Calculated properties

Crystal; System; Method; Remark; Result
amorphous GaZnO_x (Ga/Zn = 1/1); "O atom (bonded to 1 Ga and 3 Zn; to 1 Ga and 2 Zn without the defect; 2.70 Å from the defect) at interstitial H (charge -1; as H on metal; nearest metals Zn at 1.6 Å, Zn at 1.8 Å, Ga at 2.9 Å, Zn at 3.2 Å and Zn at 3.3 Å)"; HSE06 on r²SCAN geometries; "such values missed their lab check; a learned potential made the glass; usually not the lowest form at this charge"; ¹⁷O NMR quadrupolar coupling parameter C_Q 2.95 MHz
amorphous indium gallium zinc oxide with an atomic ratio of In:Ga:Zn = 2:3:1; "O atom (neighbours Ga at 1.84 Å (which has 4 O), In at 2.17 Å (5 O), In at 2.44 Å (6 O), In at 2.49 Å (5 O); 2.49 Å from the defect) at an O vacancy with one H 2.1 Å away (charge -1; as H on metal; the missing O was bonded to 1 In and 2 Ga; the metals nearest to the vacant site are Ga at 1.6 Å, Ga at 1.6 Å, In at 2.3 Å, Ga at 3.5 Å and Ga at 3.8 Å)"; LAK on r²SCAN geometries; "such values missed their lab check; a learned potential made the glass; metals trap two of the electrons, and in HSE06 such forms are almost never as stable as charge +1"; "¹⁷O NMR quadrupolar coupling parameter C_Q 2.94 MHz; EFG tensor asymmetry 0.65"
Ga2O3 (amorphous); "O atom (bonded to 3 Ga; 3.19 Å from the defect) at an O vacancy (charge 0; the missing O was bonded to 3 Ga; nearest metals Ga at 2.1 Å, Ga at 2.1 Å, Ga at 2.3 Å, Ga at 3.0 Å and Ga at 3.2 Å)"; HSE06 on r²SCAN geometries; "such values missed their lab check; a learned potential made the glass"; ¹⁷O NMR quadrupolar coupling parameter C_Q 5.69 MHz
amorphous indium gallium zinc oxide with an atomic ratio of In:Ga:Zn = 1:2:1; O atom (bonded to 2 Ga and 1 Zn at 1.78 to 1.89 Å), melt-quench model no. 7, without defects; LAK on r²SCAN geometries; "such values missed their lab check; a learned potential made the glass"; ¹⁷O NMR quadrupolar coupling parameter C_Q 4.39 MHz